Computed values

## In4GeS3 (space group I4/mmm), uniaxial strain ∥ [100]: +2%
r2SCAN results
lowest optical phonon frequency at Γ (imaginary shown as negative): 35.75 1/cm

## NiCu4Sn (space group F-43m), on the lattice of AuCu4Sn
PET-OMat-S (machine-learned potential) results
lowest optical phonon frequency at Γ (imaginary shown as negative): -25.03 1/cm